{"formula": "cubic AlPtCuTi", "sg": "F-43m", "xc": "EAM (force field)", "lowest optical phonon at the zone centre (negative if imaginary) [cm⁻¹]": 120.6}
{"formula": "orthorhombic CaBa2Na3P2As", "sg": "Amm2", "case": "with the lattice vectors of Na3Ba2CaP2Sb", "xc": "GGA-PBEsol", "lowest optical phonon at the zone centre (negative if imaginary) [cm⁻¹]": 61.84}
{"formula": "tetragonal In3Mg", "sg": "I4/mmm", "xc": "GGA-PBEsol", "lowest optical phonon at the zone centre (negative if imaginary) [cm⁻¹]": 70.62}
{"formula": "KMg4SbBi2", "sg": "P4/mmm", "case": "+2.4% uniaxial strain along [001]", "xc": "HSE06 hybrid DFT", "lowest optical phonon at the zone centre (negative if imaginary) [cm⁻¹]": 41.26}
{"formula": "MgTiRhGa", "sg": "F-43m", "xc": "PET-OMAD-S+D3(BJ) (machine-learned potential)", "lowest optical phonon at the zone centre (negative if imaginary) [cm⁻¹]": 175.8}
{"formula": "tetragonal SnAl4", "sg": "I4/m", "xc": "DFT-LDA", "lowest optical phonon at the zone centre (negative if imaginary) [cm⁻¹]": 109.6}
{"formula": "hexagonal ordered Mo0.25W0.75Se2", "sg": "P-6m2", "xc": "r²SCAN+rVV10", "lowest optical phonon at the zone centre (negative if imaginary) [cm⁻¹]": 98.02}
{"formula": "A-Gd2O3", "case": "(10-10) biaxial strain, ε = -2.4%", "xc": "r2SCAN meta-GGA", "lowest optical phonon at the zone centre (negative if imaginary) [cm⁻¹]": 107.8}